Computed values

rhombohedral SrHfSb2 (space group #166)
functional: r2SCAN+rVV10
shear modulus: 34.9 GPa
Young's modulus: 87.4 GPa
Poisson ratio: 0.25
density: 7.14 g/cm³
hydrostatic bulk modulus: 58.8 GPa
universal anisotropy index: 1.6